First-principles data

rev-vdW-DF2//r2SCAN+rVV10 gives NO adsorbed on hydroxylated monoclinic ZrO2(-111), with 4.5 bridging OH per nm² (coverage 0.75 per nm², intact) (remark: not checked against measurements) an adsorption energy E_ads (negative = exothermic) of -0.46 eV.
r2SCAN+rVV10//rev-vdW-DF2 gives NbI₄* on Si-terminated NbSi₂(101̄2) (remark: the same calculation in rev-vdW-DF2 missed its lab check; the surface itself rearranges) an E_ads (negative if bound) of -4.41 eV and an E_form (ref. Nb(s), HI(g), H₂(g)) of -7.21 eV.
ωB97M-V//r2SCAN+rVV10 gives SiMe3(NMe2) adsorbed on fluorinated α-Al2O3(0001), with 15.3 bridging F per nm² (coverage 0.73 per nm², intact) (remark: not checked against measurements) an adsorption energy E_ads (negative = exothermic) of -0.54 eV.
rev-vdW-DF2 gives acetylacetone (enol) adsorbed on bare β-Mo2N(001) (molecularly adsorbed at 0.69 per nm²) (remark: the same calculation in r2SCAN+rVV10 missed its lab check; the surface is metastable, as it has a lower form) an adsorption energy E_ads (negative = exothermic) of -2.61 eV.